Simulation summary

HSE06 on r²SCAN geometries run on InGaZnO₄ (amorphous), In atom (bonded to 6 O at 2.07 to 2.38 Å), no defects, quench #8 (remark: such values missed their lab check, which had only other elements; a learned potential made the glass) finished: indium-115 quadrupolar coupling C_Q = -261 MHz
rev-vdW-DF2 run on CHCHC on Ru(0001) finished: nearest-neighbour C_ads–Ru_surf distance = 1.99 Å, length of the C–C bond in the adsorbed state = 1.44 Å, maximum C-H bond length within the adsorbate = 1.11 Å
rev-vdW-DF2 on r²SCAN+rVV10 geometries run on Mn adatom on free-standing graphene with a divacancy having 4 edge C atoms substituted by N (remark: the same calculation in r2SCAN+rVV10 missed its lab check) finished: maximum binding energy over all sites, relative to the free atom (positive = bound) = 6.65 eV, lowest-energy-site energy with respect to an adatom on the pristine monolayer = -6.46 eV
transition-state theory on optB88-vdW//r²SCAN+rVV10 run on amorphous HfO2 with 6.7 OH per nm², reaction [C6H6N]* + MoO2Cl2 → Cl* + [C6H6N]MoO2Cl at a full inhibitor layer of aniline (bound by aniline + OH* → C6H6N* + H2O; 4.2 per nm²), 1.19 nm² cell, gas at 10 Pa (remark: not checked against measurements; an unconfirmed saddle; one patch of a glass that a learned potential made; with estimated vibrations) finished: log k (base 10, k in s⁻¹) for the surface reaction from the adsorbed state at 400 °C = 5.1
r²SCAN+rVV10 with PBEsol's Born charges and ε∞ run on TiO₂:Sc,W (rutile, 2 Sc_Ti + 1 W_Ti in 8 f.u.), lowest-energy configuration found, relaxed at zero stress, space group Imm2, ideal rutile axes a ≤ b, single domain, clamped, 0 K (remark: this method missed its lab check; the cell is polar, so this may be a frozen ferroelectric's response; undoped rutile TiO2 comes out much too soft) finished: secant permittivity along c between ±1 MV/cm = 110, c-axis induced polarization at E = 1 MV/cm = 9.63 μC/cm2, energy storage density at 1 MV/cm along c = 4.71 J/cm³
r²SCAN on HSE06 geometries run on c-Si, B-vacancy complex, charge -1, spin 1, about C3v symmetry, nucleus: Si with 4 Si at 2.36 to 2.37 Å, 3.99 Å from the atom with the most spin, mean of 6 alike finished: net spin within the atom's Voronoi cell = 0.032 electrons
PBE0-D3(BJ)//ωB97X-D3(BJ) run on the gas-phase dissociative ionization e⁻ + SiH2(OMe)2 → SiH(OMe)2 + H⁺ + 2 e⁻ (remark: not checked against measurements) finished: thermochemical onset at 0 K = 17.45 eV
HSE06 on r²SCAN geometries run on a-InZnO (In:Zn = 1:3), O atom (neighbours Zn at 1.94 Å (which has 4 O), Zn at 1.97 Å (4 O), Zn at 2.00 Å (4 O), In at 2.21 Å (4 O); 2.72 Å from the defect) at an O vacancy (charge +1; the missing O was bonded to 2 In and 2 Zn; nearest metals In at 1.8 Å, Zn at 2.3 Å, In at 2.6 Å, Zn at 3.2 Å and Zn at 3.3 Å) (remark: not checked against measurements; a learned potential made the glass; it may ionize in a larger cell; this form is never the stable one in HSE06) finished: oxygen-17 isotropic hyperfine coupling (HFC) = -62.7 MHz, principal ¹⁷O hyperfine coupling constant of smallest magnitude = -51.3 MHz, principal value of A(¹⁷O) with the second-largest magnitude = -51.5 MHz, oxygen-17 principal hyperfine parameter A of largest magnitude = -85.2 MHz
PBEsol run on Ni₃In₂S₂ shandite, crystal structure from r2SCAN finished: average Fermi velocity = 3.48 ×10⁵ m/s
PBE0-D3(BJ)//ωB97X-D3(BJ) run on gas-phase dissociative electron attachment e⁻ + BHMeCl → BMeCl + H⁻ (remark: not checked against measurements) finished: thermochemical onset at 0 K = 3.67 eV
PBEsol on rescaled r²SCAN geometries run on Ag (Fm-3m), unsupported (110) film with a thickness of 1.74 nm, made, 12 monolayers, 300 K, transport along [1-10] (remark: not checked against measurements) finished: Sharvin conductance per unit width with EF shifted by -0.2 eV = 20.5 G₀/nm, Sharvin conductance per unit width with EF shifted by -0.1 eV = 21.0 G₀/nm, Sharvin conductance per unit width with EF shifted by +0.1 eV = 21.5 G₀/nm, Sharvin conductance per unit width with EF shifted by +0.2 eV = 21.3 G₀/nm
LAK on r²SCAN geometries run on SiC (polytype 3C, space group F-43m, dopant B, C-site dopant occupancy 6.25%, concentration 3.0×10²¹ cm⁻³), neutral dopants arranged periodically, fixed undoped r2SCAN cell, without spin-orbit interaction (remark: not checked against measurements) finished: depth of EF below the valence-band edge for rigid undoped-host bands with the same hole count = 0.267 eV, rigid-band DOS at EF of the host at the same p-type carrier concentration = 1.6e+22 per eV per cm³